Computed values

Calculations on a free-standing ZrO2 slab (parent phase: tetragonal P42/nmc, orientation: (110), cation layers: 6) (indexed using lattice parameters 3.6, 3.6 and 5.2 Å, applied biaxial strain of +1.5%, nothing adsorbed, symmetry-restricted geometry) with r2SCAN+rVV10 (remark: not checked against measurements) yield an in-plane stress along the cell's 5.16 Å edge (of the equally strained bulk crystal, positive if tensile) of 6.89 GPa, an in-plane stress perpendicular to the cell's 5.16 Å edge (of the equally strained bulk crystal, positive if tensile) of 4.70 GPa and an in-plane shear stress magnitude along the cell's 5.16 Å edge (of the equally strained bulk crystal) of 0.00 GPa.
Calculations on an isolated slab with 6 metal-atom layers built from bulk P21/c HfO2 in the (010) orientation (+1.5% equibiaxial strain, adsorbate-free) with r2SCAN+rVV10 (remark: not checked against measurements) yield an in-plane stress along the cell's 5.16 Å edge (of the equally strained bulk crystal, positive if tensile) of 4.34 GPa, an in-plane stress perpendicular to the cell's 5.16 Å edge (of the equally strained bulk crystal, positive if tensile) of 3.24 GPa, an in-plane shear stress magnitude along the cell's 5.16 Å edge (of the equally strained bulk crystal) of 0.97 GPa, a surface stress along the cell's 5.16 Å edge (positive if tensile) of 2.24 N/m, a surface stress perpendicular to the cell's 5.16 Å edge (positive if tensile) of 7.77 N/m and a magnitude of the shear surface stress along the cell's 5.16 Å edge of 0.26 N/m.